- Sc4S3N in Pm-3m, no. 221: PET-OMAD-S (machine-learned potential) isotropic shear modulus μ (Hill approximation) 76.57 GPa, Hill-averaged Young's modulus 188.3 GPa, ω_max(Γ) of the simulation cell 409.5 cm^-1, Poisson's ratio (Hill) 0.230, longitudinal wave velocity of the polycrystalline aggregate 7.506 km s⁻¹, polycrystalline transverse sound velocity 4.445 km s⁻¹
- NiCu3 in Pmmm, no. 47: EAM (force field) volume per atom 11.6 Å^3/atom